Simulation summary

## FeCoRhAl (F-43m)
PBE results
volume: 13 Å³ per atom

## CoZnAl (Fdd2, No. 43)
r2SCAN results
volume: 12 Å³ per atom

## K$_{2}$AuBi (Cmcm, No. 63)
HSE06 results
volume: 36 Å³ per atom

## BaAu$_{2}$Se$_{2}$ (P4$_{1}$2$_{1}$2, No. 92)
r2SCAN+rVV10 results
volume: 29 Å³ per atom